| crystal | symmetry | system | experiment | functional | remark | result |
|---|---|---|---|---|---|---|
| Hg2SiS4 | I-42m | (100) surface, 8.7 Å film | - | PBEsol | - | calculated E$_{g}$^dir 2.012 eV |
| Ti$_{6}$Ga$_{2}$C | Fm$\bar{3}$m, #225 | - | - | SevenNet-l3i5 (machine-learned potential) | - | formation energy per atom -0.53 eV/atom |
| NaHf$_{2}$N$_{3}$ | P$\bar{3}$m1, #164 | potassium replacing sodium ($\mathrm{K_{Na}}$), 1 in every 4 substituted | - | HSE06 | doubtful: it includes the strain energy of another functional's geometry | energy of substitution 0.85 eV |
| TiMo$_{3}$ | Cmmm, #65 | (010) surface plane, 4.5 Å thick | - | WC | - | E$_{vac}$ − E$_{F}$ 4.63 eV |
| Ag$_{9}$Cu | P4/mmm, #123 | - | - | EAM (force field) | - | second-order elastic constant C$_{44}$ 48.69 GPa; Poisson's ratio from the Hill-averaged bulk and shear moduli 0.366; v$_{L}$ (polycrystal) 3.825 km/s; isotropic aggregate V$_{S}$ 1.756 km/s; θ$_{D}$ from elastic constants 231.1 K |
| RbAgHgSe$_{2}$ | C2/m, #12 | cadmium replacing silver ($\mathrm{Cd_{Ag}}$), 1 in every 6 substituted | - | HSE06 | doubtful: it includes the strain energy of another functional's geometry | energy of substitution -0.05 eV |
| Cu3AlS4 | I-42m | - | - | vdW-DF3-opt2 | - | average DOS within approximately ±0.4 eV of the Fermi level 0.604 states/eV per atom |
| Mo$_{3}$Si$_{4}$ | I4/mmm, #139 | - | - | r²SCAN | - | average DOS within approximately ±0.4 eV of the Fermi level 0.249 states/eV per atom |
| Be$_{2}$SnGeP$_{4}$ | I$\bar{4}$, #82 | - | - | HSE06 | - | formation energy per atom -0.30 eV/atom |
| Y$_{3}$Ir$_{2}$AgIn$_{3}$ | P31m, #157 | palladium replacing iridium ($\mathrm{Pd_{Ir}}$), 1 in every 6 substituted | - | PET-MAD-S 1.6 (machine-learned potential) | - | energy of substitution -0.47 eV |
| In6P5As | C2 | (100) surface, 6.3 Å film | - | HSE06 | - | calculated band gap E$_{g}$ 1.15 eV |
| CsFeI$_{3}$ | C2/m, #12 | - | - | SCAN+rVV10 | - | reciprocal of the direction-averaged inverse hole effective mass 1.394 mₑ; largest on-site spin moment 3.416 Bohr magnetons |
| Al$_{2}$TeSe$_{4}$ | I4/m, #87 | neutral selenium-on-tellurium antisite defect ($\mathrm{Se_{Te}}$), 28-atom host supercell, chemical potentials taken from the elemental phases | - | optB88-vdW | - | defect formation enthalpy ΔH$_{f}$ 0.34 eV |
| RhTeCl | C2/m | - | - | r2SCAN+rVV10 | doubtful | electron effective mass 0.47 mₑ |
| Ti2ZnAl | P4/mmm | (110) surface, 5.9 Å film | - | PBEsol | - | E$_{vac}$ − E$_{F}$ 3.92 eV |
| MgPd$_{2}$ | Pnma, #62 | (001) surface plane, 12.2 Å thick | - | r2SCAN+SOC | - | surface energy 1.51 J m⁻² |
| MgMnAu$_{2}$ | P4/mmm, #123 | (110) surface plane, 11.3 Å thick | - | HSE06 | - | net magnetic moment μ 1.14 Bohr magnetons per atom |
| ZrU$_{3}$S$_{4}$Se$_{4}$ | Pm, #6 | - | - | HSE06 | - | largest on-site spin moment 1.874 Bohr magnetons |
| ZnGeP$_{2}$ | C2, #5 | - | ZnGeP2 (I-42d): density 4.162 g/cm³ (single crystal) | HSE06 | - | unit-cell parameter a 5.392 Å; unit-cell parameter b 5.392 Å; unit-cell edge length c 5.524 Å; volumetric mass density 4.135 g/cm3; avg. NN distance r$_{NN}$ 2.354 Å; average distance between Ge and its 4 nearest neighbours 2.354 Å |
| CaIrP | P213 | (001) surface, 6.1 Å film | - | HSE06 | - | average DOS within approximately ±0.2 eV of the Fermi level 0.444 states/eV per atom |
| BaSrHfNbO6 | F-43m | N substituting for O, 1 in 24 | - | r²SCAN | - | energy of substitution 2.55 eV |
| Co7Pd4Ni3 | P3m1 | - | - | LDA | - | average DOS within approximately ±0.4 eV of the Fermi level 1.180 states/eV per atom; spin polarization around the Fermi energy -58.75 %; largest on-site spin moment 1.851 Bohr magnetons |
| YInAlN$_{3}$ | P2$_{1}$, #4 | calcium replacing yttrium ($\mathrm{Ca_{Y}}$), 1 in every 6 substituted | - | r²SCAN | - | unit-cell parameter a 6.056 Å; unit-cell parameter b 5.341 Å; unit-cell edge length c 6.081 Å; doped-site bond distance d$_{avg}$, averaged over the 4 nearest neighbours 2.387 Å; per-atom volume change ΔV/V$_{0}$ 0.163 % |
| Co$_{3}$Si | I4/mmm, #139 | - | Co3Si (phase not stated): band gap 0 eV (metallic, no gap) | HSE06 | - | calculated band gap E$_{g}$ 0.00 eV |
| YMoN$_{3}$ | C2/c, #15 | (001) surface plane, 5.8 Å thick | - | HISS+SOC | - | E$_{vac}$ − E$_{CBM}$ 3.36 eV |
| Mn$_{5}$Fe$_{2}$Ni$_{3}$ | Cmmm, #65 | (110) surface plane, 6.9 Å thick | - | HSE06 | - | net magnetic moment μ 2.80 Bohr magnetons per atom |
| Zn$_{5}$S$_{4}$Te | I$\bar{4}$, #82 | (100) surface plane, 13.0 Å thick | - | PBEsol | - | surface energy 0.92 J m⁻² |
| WMoS$_{4}$ | - | vanadium replacing molybdenum in a sheet, 1 in every 6 substituted | - | PBEsol | doubtful | E$_{vac}$ − E$_{F}$ 5.88 eV |
| Ag$_{2}$SiAs$_{2}$ | I$\bar{4}$2d, #122 | (110) surface plane, 9.6 Å thick | - | sX-LDA | - | calculated band gap E$_{g}$ 1.37 eV |
| CoAsTe | P2$_{1}$3, #198 | (001) surface plane, 8.9 Å thick | - | HSE06 | - | ionisation energy 5.31 eV |
| L1₂-ordered Pt$_{3}$Ag | - | (311) surface plane, 7.1 Å thick | - | EAM (force field) | - | surface energy 2.13 J m⁻² |
| TiMnPd14 | P4/mmm | neutral C interstitial, 32-atom cell | - | r²SCAN | - | largest host-atom relaxation distance 0.066 Å |